Simulation summary

Task: estimate the DFT (PBE) result for Si4CGe3 [Amm2].
Answer: density of states within about 0.2 eV of the Fermi level 0.118 states/eV per atom

Q: What does WC give for L10 NiCo?
A: The density of states within about 0.2 eV of the Fermi level is 1.080 states/eV per atom, the mean Fermi velocity is 3.423 10⁵ m/s, the spin polarisation near the Fermi level is -73.76 % and the largest spin moment on one atom is 1.770 μB.
In experiments on NiCo (Fm-3m), the ordered moment is 1.8 μB (for Co, neutron diffraction).